According to HSE06, the (1 1 0) surface plane of monoclinic Na$_{5}$Cl$_{4}$Br (C2/m) (15.1 Å film) has an average distance from each atom to its closest neighbor of 2.722 Å, a film thickness measured between the outermost atomic centers of 14.39 Å and a shortest nearest-neighbor distance of 2.548 Å.